## hafnium ditelluride (HfTe2) (P63mc), using the TiTe2 cell parameters
HSE06 results
electronic DOS in a window of about ±0.2 eV centered on the Fermi energy: 0.259 states/eV per atom

## AlMoNbTa (P4mm)
AM05 results
electronic DOS in a window of about ±0.2 eV centered on the Fermi energy: 0.644 states/eV per atom
Fermi velocity averaged over the Fermi surface: 3.464 10⁵ m/s

## Mo3SSe3Te2 (P3m1), using the Zr3SSe3Te2 cell parameters
r²SCAN+rVV10 results
electronic DOS in a window of about ±0.2 eV centered on the Fermi energy: 0.558 states/eV per atom
spin polarisation in the vicinity of the Fermi level: 93.71 %
highest spin moment of any atom: 1.928 Bohr magnetons

## NiPdNbTa (P4mm)
PBEsol results
electronic DOS in a window of about ±0.2 eV centered on the Fermi energy: 0.644 states/eV per atom
Fermi velocity averaged over the Fermi surface: 3.732 10⁵ m/s
G_VRH: 61.62 GPa
Young's modulus E in the Hill approximation: 168.9 GPa
single-crystal elastic constant C11: 255.1 GPa
single-crystal elastic constant C12: 222.3 GPa